| crystal | space group | case | method | N(E) within ~0.2 eV of EF [states/eV per atom] |
|---|---|---|---|---|
| IrCoAl₂(110) | Fm3̄m | slab thickness = 6.2 Å | GGA-PBEsol | 0.732 |